Calculated properties

* R-3c Ga2O3(0001)/P63/mmc WSe2(0001) heterostructure: r²SCAN+rVV10 with HSE06 band edges valence band offset of Ga2O3 with respect to WSe2 -2.19 eV, conduction band offset of Ga2O3 with respect to WSe2 1.03 eV
* F-43m InP(100)/F-43m GaAs(100) heterostructure, lattice match 2: r²SCAN+rVV10 valence band offset of InP with respect to GaAs -0.36 eV
* P-4m2 CdZnTe2(001) [zincblende (100)] on I-42d AgInTe2(001), fit 4: HSE (remark: not checked against measurements) valence band offset of CdZnTe2 with respect to AgInTe2 -0.28 eV, conduction band offset of CdZnTe2 with respect to AgInTe2 0.45 eV
* P63mc CuI(10-10)/I4/mmm Sm2O2Te(102) heterostructure: r²SCAN+rVV10 with HSE06 band edges (remark: 4f levels left out) valence band offset of CuI with respect to Sm2O2Te -0.45 eV, conduction band offset of CuI with respect to Sm2O2Te 0.12 eV
* I-42m Ag2BaGeS4(001) on P2/c MgWO4(010): r²SCAN+rVV10 with HSE06 band edges valence band offset of Ag2BaGeS4 with respect to MgWO4 2.34 eV, conduction band offset of Ag2BaGeS4 with respect to MgWO4 -0.85 eV
* Fd-3m Si(110) on I-42d ZnSnP2(110): HSE (remark: not checked against measurements) valence band offset of Si with respect to ZnSnP2 0.07 eV, conduction band offset of Si with respect to ZnSnP2 -0.53 eV
* C2/c Ta2O5(100)/F-43m BAs(110) heterostructure: r²SCAN+rVV10 with HSE06 band edges valence band offset of Ta2O5 with respect to BAs -3.86 eV, conduction band offset of Ta2O5 with respect to BAs -0.93 eV
* I-42d AgInS2(110)/I-42d AgAlSe2(110) heterostructure, lattice match 2: r²SCAN+rVV10 with dielectric-dependent hybrid r²SCAN band edges (remark: not checked against measurements) valence band offset of AgInS2 with respect to AgAlSe2 0.02 eV, conduction band offset of AgInS2 with respect to AgAlSe2 -1.01 eV
* P21/c SrNb2O6(010)/F-43m HfPdSn(110) heterostructure: r²SCAN+rVV10 with HSE06 band edges valence band offset of SrNb2O6 with respect to HfPdSn -3.96 eV, conduction band offset of SrNb2O6 with respect to HfPdSn -0.03 eV
* Ibam SiS2(100) on Cmcm MgTi2O5(001): r²SCAN+rVV10 with HSE06 band edges valence band offset of SiS2 with respect to MgTi2O5 -0.93 eV, conduction band offset of SiS2 with respect to MgTi2O5 -1.50 eV
* I-42d CuInSe2(110) on I-42d CuAlTe2(110): r²SCAN+rVV10 valence band offset of CuInSe2 with respect to CuAlTe2 -0.15 eV
* Pbam Pb3O4(110)/P63/mmc BN(0001) heterostructure: r²SCAN+rVV10 with HSE06 band edges valence band offset of Pb3O4 with respect to BN 1.32 eV, conduction band offset of Pb3O4 with respect to BN -2.45 eV
* Fm-3m SnF3(100)/I4/mmm Ba2SnO4(001) heterostructure: r²SCAN+rVV10 with HSE06 band edges valence band offset of SnF3 with respect to Ba2SnO4 0.82 eV, conduction band offset of SnF3 with respect to Ba2SnO4 0.37 eV
* I-42d CuGaTe2(103) on I-42d AgAlSe2(103): r²SCAN+rVV10 (remark: not checked against measurements) valence band offset of CuGaTe2 with respect to AgAlSe2 1.21 eV, conduction band offset of CuGaTe2 with respect to AgAlSe2 0.05 eV
* P63/mmc ScAl3C3(0001)/R-3m KTbS2(0001) heterostructure: r²SCAN+rVV10 with HSE06 band edges (remark: 4f levels left out) valence band offset of ScAl3C3 with respect to KTbS2 2.37 eV, conduction band offset of ScAl3C3 with respect to KTbS2 -0.04 eV
* P63/mmc MoSe2(0001)/F-43m CdSe(111)A heterostructure: r²SCAN+rVV10 with HSE06 band edges valence band offset of MoSe2 with respect to CdSe 0.93 eV, conduction band offset of MoSe2 with respect to CdSe 0.94 eV
* P21/c LaTaO4(100)/F-43m GaAs(110) heterostructure: r²SCAN+rVV10 with HSE06 band edges valence band offset of LaTaO4 with respect to GaAs -3.95 eV, conduction band offset of LaTaO4 with respect to GaAs -0.26 eV
* I-42d CuInSe2(110)/P-4m2 AlInAs2(100) [zincblende (110)] heterostructure: HSE (remark: not checked against measurements) valence band offset of CuInSe2 with respect to AlInAs2 -0.14 eV, conduction band offset of CuInSe2 with respect to AlInAs2 -0.81 eV
* I-42d ZnGeAs2(110)/I-42d CdSiAs2(110) heterostructure: r²SCAN+rVV10 with HSE06 band edges (remark: not checked against measurements) valence band offset of ZnGeAs2 with respect to CdSiAs2 0.32 eV, conduction band offset of ZnGeAs2 with respect to CdSiAs2 -0.12 eV
* I-42d MgSiAs2(110)/I-42d CuAlSe2(110) heterostructure: HSE (remark: this method missed its lab check) valence band offset of MgSiAs2 with respect to CuAlSe2 0.08 eV, conduction band offset of MgSiAs2 with respect to CuAlSe2 -0.48 eV
* F-43m InAs(110)/I-42d AgAlTe2(110) heterostructure: r²SCAN+rVV10 with dielectric-dependent hybrid r²SCAN band edges (remark: not checked against measurements) valence band offset of InAs with respect to AgAlTe2 0.31 eV, conduction band offset of InAs with respect to AgAlTe2 -1.69 eV
* P-3m1 Mg3Sb2(10-11)/Pnma BiF3(101) heterostructure: r²SCAN+rVV10 with HSE06 band edges valence band offset of Mg3Sb2 with respect to BiF3 5.38 eV
* Fd-3m La2Zr2O7(110) on Fd-3m Bi2Sn2O7(110): r²SCAN+rVV10 with HSE06 band edges valence band offset of La2Zr2O7 with respect to Bi2Sn2O7 -0.63 eV
* I-42d ZnSnAs2(110)/P-4m2 AlInAs2(100) [zincblende (110)] heterostructure: r²SCAN+rVV10 with HSE06 band edges (remark: not checked against measurements) valence band offset of ZnSnAs2 with respect to AlInAs2 0.31 eV, conduction band offset of ZnSnAs2 with respect to AlInAs2 -0.45 eV
* R-3c InF3(01-12)/P-3m1 Mg3Nb6O11(0001) heterostructure: r²SCAN+rVV10 with HSE06 band edges valence band offset of InF3 with respect to Mg3Nb6O11 -5.95 eV, conduction band offset of InF3 with respect to Mg3Nb6O11 -0.69 eV
* P-4m2 HgCdTe2(001) [zincblende (100)]/Fm-3m PbTe(100) heterostructure: r²SCAN+rVV10 with HSE06 band edges valence band offset of HgCdTe2 with respect to PbTe -0.40 eV
* I-42d ZnSiAs2(100)/Fd-3m Ge(100) heterostructure, lattice match 3: r²SCAN+rVV10 with HSE06 band edges (remark: this method missed its lab check) valence band offset of ZnSiAs2 with respect to Ge -0.46 eV, conduction band offset of ZnSiAs2 with respect to Ge 0.57 eV
* Immm Na2PtO2(011)/P4/mmm Ca3BN3(110) heterostructure: r²SCAN+rVV10 with HSE06 band edges valence band offset of Na2PtO2 with respect to Ca3BN3 -1.79 eV, conduction band offset of Na2PtO2 with respect to Ca3BN3 0.11 eV
* Pmc21 ScAlN2(110) [wurtzite (10-10)]/F-43m BAs(110) heterostructure: r²SCAN+rVV10 with HSE06 band edges valence band offset of ScAlN2 with respect to BAs -2.68 eV, conduction band offset of ScAlN2 with respect to BAs -0.22 eV
* Pna21 MgGeN2(100)/C2/m HgCdO2(100) heterostructure: r²SCAN+rVV10 with HSE06 band edges valence band offset of MgGeN2 with respect to HgCdO2 0.39 eV, conduction band offset of MgGeN2 with respect to HgCdO2 2.70 eV
* P-3m1 Ge2As2Te5(0001)/Pca21 HfO2(100) heterostructure: r²SCAN+rVV10 with HSE06 band edges valence band offset of Ge2As2Te5 with respect to HfO2 3.47 eV, conduction band offset of Ge2As2Te5 with respect to HfO2 -2.12 eV
* P63mc GaN(10-10)/P-3m1 SrZn2As2(10-11) heterostructure: r²SCAN+rVV10 with HSE06 band edges valence band offset of GaN with respect to SrZn2As2 -2.03 eV, conduction band offset of GaN with respect to SrZn2As2 0.08 eV